Computed values

r2SCAN run on La8Ir24Ga15Bi in Cmm2, No. 35 finished: cell volume per atom = 17.9 Å3/atom
r²SCAN+rVV10 run on SbO(PO4) in C2/c, No. 15 finished: formation enthalpy = -1.99 eV atom⁻¹
HSE06 run on Lu2WO6 in P2/c, No. 13 finished: calculated Eg = 4.75 eV
r2SCAN run on Pr2Sn2O7 in Fd-3m, No. 227 finished: cell volume per atom = 13.8 Å3/atom
r²SCAN+rVV10 run on AlAsO4 in P3_121, No. 152, neutral missing oxygen atom, O-rich finished: energy of formation = 3.51 eV
r2SCAN run on Ag2SnSe3 in Cmc2_1, No. 36 finished: density = 5.66 g cm⁻³, energy above the lowest-energy combination of other phases = 7 meV per atom, E_coh = 3.05 eV atom⁻¹ [measured: Ag2SnSe3 (cubic): density = 7.05 g/cm³ (synthesized at 6.5 GPa and 1000 C, X-ray density)]
r²SCAN+D4 run on NdOSe in Cmce, No. 64 finished: bulk modulus B0 = 97 GPa
r2SCAN run on MoAlSi in P3212 finished: cell volume per atom = 14.2 Å3/atom